DFT results

[r2SCAN+rVV10] orthorhombic Ba₂ScBi₂ (space group No. 72): incompressibility = 32 GPa